Computed values

A (100)-oriented surface of MoN8Ti7 [Fm-3m] was studied in r2SCAN, where its E_surf equals 1.4 J/m².